Simulation summary

PBE0-D3(BJ)/SMD//B3LYP-D4 run on the aqueous oxidation of the Si-C bond of Si(OH)3-CH3 (a cluster model of a low-k organosilicate) by H2O2 with F⁻, 3 further explicit waters, etchant at 1 mol/L, its parts already together, multistep oxidation (remark: this method missed its lab check) finished: ΔG_RC relative to isolated reactants (T = 25 °C) = 1.1 kJ mol⁻¹, ΔG_TS1 referenced to the separate reactants (Si–O bond making and H transfer, T = 25 °C) = 75.7 kJ mol⁻¹, G(adduct intermediate) − G(separated reactants) at 25 °C = 65.2 kJ mol⁻¹, Gibbs energy of the second transition state relative to the separated reactants (C-O forms, Si-C breaks, O-O breaks and H transfer, 25 °C) = 144.9 kJ/mol, ΔG(separated reactants → product complex) at 25 °C = -323.7 kJ mol⁻¹
PBE0-D3(BJ)/SMD//B3LYP-D4 run on the aqueous cleavage of the Si-Cl bond of Si(OH)3-Cl by OH⁻, 3 further explicit waters, etchant at 1 mol/L, direct path with no adduct (remark: this method missed its lab check) finished: ΔG_RC relative to isolated reactants (T = 25 °C) = -31.6 kJ mol⁻¹, Gibbs free energy of the transition state (Si–O formation, Si–Cl cleavage, 2 H transfers) relative to the separated reactants at 25 °C = 14.2 kJ mol⁻¹, ΔG(separated reactants → product complex) at 25 °C = -116.9 kJ mol⁻¹
LC-ωPBE-D3(BJ)/SMD//B3LYP-D4 run on H₃O⁺-mediated acid hydrolysis of Si(OH)₃-Cl at the silicon–chlorine bond in aqueous media, microsolvated by 3 extra waters, 1 mol/L etchant, associative route (remark: this method missed its lab check; probably too high, as the hydronium must stay beside the bond) finished: ΔG_RC relative to isolated reactants (T = 25 °C) = 33.1 kJ mol⁻¹, free energy of the Si–O bond-forming transition state TS1 relative to the isolated reactants at 25 °C = 71.1 kJ mol⁻¹, G(adduct intermediate) − G(separated reactants) at 25 °C = 63.3 kJ mol⁻¹, Gibbs free energy of TS2 (Si–Cl bond cleavage with H transfer) relative to the separated reactants at 25 °C = 60.6 kJ mol⁻¹, ΔG(separated reactants → product complex) at 25 °C = 34.3 kJ mol⁻¹
ωB97M-V/SMD//B3LYP-D4 run on Si–N bond cleavage in the silicon nitride cluster model Si(NHSiH₃)₂F-NHSiH₃ by two HF molecules in aqueous solution, 3 additional explicit water molecules, 1 M preassociated etchant, associative pathway (remark: this method missed its lab check) finished: ΔG_RC relative to isolated reactants (T = 25 °C) = 39.3 kJ mol⁻¹, free energy of the Si–F bond-forming transition state TS1 relative to the isolated reactants at 25 °C = 44.9 kJ mol⁻¹, ΔG(INT1, adduct) at 25 °C relative to separated reactants = -11.1 kJ mol⁻¹, ΔG(IM2) relative to isolated reactants (adduct, T = 25 °C) = -2.5 kJ mol⁻¹, G(TS2) − G(separated reactants) for the Si–N bond-breaking step at 25 °C = 10.7 kJ mol⁻¹, ΔG(separated reactants → product complex) at 25 °C = -63.1 kJ mol⁻¹